Computed values

[r²SCAN+rVV10//rev-vdW-DF2] H2* on O-precovered Ru(0001), 7.9 O nm⁻², 1.02 nm² cell (remark: the same calculation in rev-vdW-DF2 missed its lab check on clean surfaces; it may split as it lands): adsorption energy relative to that on the clean surface (positive = destabilized) = 0.24 eV
[rev-vdW-DF2] Mo((CH3)3CN)2(N(CH3)2)2 adsorbed on Mo(110) precovered with 3.4 N(CH3)2 per nm², 1.75 nm² cell (remark: this method missed its lab check on clean surfaces; it binds differently on the clean surface): adsorption energy relative to that on the clean surface (positive = destabilized) = 4.15 eV